DFT-PBEsol run on tetragonal HfO2, (001) biaxial strain, ε∥ = +1.6%, ε⊥ = 0 finished: orientationally averaged electronic relative permittivity εr,∞ = 5.137; vs lab value: unstrained HfO2 (phase not stated): electronic permittivity 4 (from refractive index squared)
DFT-PBE run on ordered Sn0.25Si0.25Ge0.5 (P3m1) finished: average volume per atom = 26 Å³/atom
DFT (r2SCAN) run on InGaAlP3 (P3m1), +4.5% shear strain between [0001] and [11-20] finished: strain energy = 5.598 meV per atom, τ_shear = 1.797 GPa
MACE-MPA-0 (machine-learned potential) run on ordered Mg0.8Cd0.2S (R3m) finished: bulk modulus K = 55 GPa
DFT-PBEsol run on AlPtCuTi (P4mm) finished: lowest zone-centre optic mode frequency (negative when imaginary) = 111.2 1/cm
DFT-PBEsol run on SrCaSn2O6 (P4/mmm) finished: computed Eg^dir = 0.990 eV
DFT-PBE run on ZrSn3S7Te (R3m) (remark: doubtful: the gap is so narrow that the bands may be inverted) finished: hole eff. mass (directional harmonic avg.) = 0.932 m₀
DFT-PBE run on GeC (Pm), uniaxial strain ∥ [100]: -1% finished: lattice parameter a = 4.966 Å, unit-cell edge length b = 2.818 Å, length of lattice vector c = 7.525 Å, density = 5.599 g/cm³, mean nearest-neighbour (NN) spacing = 1.826 Å, minimum distance from Ge to its nearest neighbors = 2.015 Å